Calculations on Ni2Nb in I4/mmm, No. 139 with r²SCAN yield an enthalpy of formation of -0.23 eV per atom.
Calculations on ordered HfVSi0.5Ge0.5 in Cmcm, No. 63 with LAK (remark: doubtful: it includes the strain energy of another functional's geometry) yield an enthalpy of formation of -0.67 eV per atom.
With PBEsol, we obtain for Al2GaIn3AsP5 in Cm, No. 8 an enthalpy of formation of -0.33 eV per atom.
Calculations on AuRhZr in I4mm, No. 107 with PET-OMAD-S (machine-learned potential) yield an enthalpy of formation of -0.67 eV per atom.
With PBEsol, we obtain for Ti6NO in P-31c an enthalpy of formation of -1.27 eV per atom.
With PET-OMAD-S+D3(BJ) (machine-learned potential), we obtain for TaTe4Cl in C2/c, No. 15 an enthalpy of formation of -0.38 eV per atom.
In the lab, Al2O3 (corundum, R-3c) shows a formation enthalpy of -1675.7 kJ/mol (single crystal, 298.15 K, combustion calorimetry). With LDA, we obtain for Al2O3 (aluminium oxide) in P21/c, No. 14 (remark: doubtful: it includes the strain energy of another functional's geometry) an enthalpy of formation of -3.37 eV per atom.
Calculations on ZnRh3W2 in P4/mmm, No. 123 with r²SCAN+SOC (remark: doubtful: it includes the strain energy of another functional's geometry) yield an enthalpy of formation of -0.27 eV per atom.
Calculations on In6PAs5 in R3 with PET-OMAD-S+D3(BJ) (machine-learned potential) yield an enthalpy of formation of -0.13 eV per atom.
With WC, we obtain for ordered K2LiAl0.5Ga0.5P2 in I222, No. 23 an enthalpy of formation of -0.66 eV per atom.
With LDA, we obtain for KAgCO3 in Pcca (remark: doubtful: it includes the strain energy of another functional's geometry) an enthalpy of formation of -1.53 eV per atom.
With PBEsol, we obtain for AlZnNi4Zr2 in P-3m1, No. 164 an enthalpy of formation of -0.54 eV per atom.
Calculations on Cd6Te5Se in I222 with LDA (remark: doubtful: it includes the strain energy of another functional's geometry) yield an enthalpy of formation of -0.31 eV per atom.
With r²SCAN, we obtain for a sheet of CaMnCl6 in C2 (1 layer) (remark: doubtful: it includes the strain energy of another functional's geometry) an enthalpy of formation of -1.71 eV per atom.
With TM, we obtain for NbZr2HfN4 in R3m, No. 160 (remark: doubtful: it includes the strain energy of another functional's geometry) an enthalpy of formation of -1.70 eV per atom.
Calculations on ZnNi12Ge3 in Im-3m, No. 229 with MACE-MPA-0 (machine-learned potential) yield an enthalpy of formation of -0.25 eV per atom.
Calculations on Au5AgZn4 in P4/mmm with r²SCAN+SOC (remark: doubtful: it includes the strain energy of another functional's geometry) yield an enthalpy of formation of -0.20 eV per atom.
Calculations on CaY2Ag6 in P6/mmm with LDA (remark: doubtful: it includes the strain energy of another functional's geometry) yield an enthalpy of formation of -0.25 eV per atom.
Calculations on VP2S6 in R3, No. 146 with r²SCAN+D3(BJ) yield an enthalpy of formation of -0.56 eV per atom.
Calculations on Ta2Zr4C5 in C2/m, No. 12 with PBEsol yield an enthalpy of formation of -0.89 eV per atom.
With LAK, we obtain for Cd3BeTe2Se2 in Cmm2, No. 35 an enthalpy of formation of -0.64 eV per atom.
Calculations on ReMoS4 in C2/m, No. 12 with HSE06+D3(BJ) (remark: doubtful: it includes the strain energy of another functional's geometry) yield an enthalpy of formation of -0.76 eV per atom.
Calculations on CoBaS2O8 in C2/m, No. 12 with TM (remark: doubtful: it includes the strain energy of another functional's geometry) yield an enthalpy of formation of -1.81 eV per atom.
With SevenNet-0 (machine-learned potential), we obtain for Ni3Ga2Al in P-3m1 an enthalpy of formation of -0.48 eV per atom.
With r²SCAN, we obtain for Hg3BeTe3S in R3m, No. 160 an enthalpy of formation of -0.27 eV per atom.
With SCAN+rVV10, we obtain for Mn2GaGe in I4mm (remark: doubtful: it includes the strain energy of another functional's geometry) an enthalpy of formation of -0.02 eV per atom.
Calculations on CoNi2Al2 in I4/mmm with PBEsol yield an enthalpy of formation of -0.52 eV per atom.
Calculations on NiPdTe in Pnma, No. 62 with LDA (remark: doubtful: it includes the strain energy of another functional's geometry) yield an enthalpy of formation of -0.16 eV per atom.
Calculations on Ti2Te3 in C2/m with TM (remark: doubtful: it includes the strain energy of another functional's geometry) yield an enthalpy of formation of -0.75 eV per atom.
With optPBE-vdW, we obtain for Al5Rh4Ru in P4/mmm, No. 123 (remark: doubtful: it includes the strain energy of another functional's geometry) an enthalpy of formation of -1.00 eV per atom.
Calculations on Pd2PtY3Mg3 in P-62m, No. 189 with PET-OMat-S (machine-learned potential) yield an enthalpy of formation of -0.78 eV per atom.
Calculations on In3Pd2Ca2 in C2/m, No. 12 with r²SCAN yield an enthalpy of formation of -0.70 eV per atom.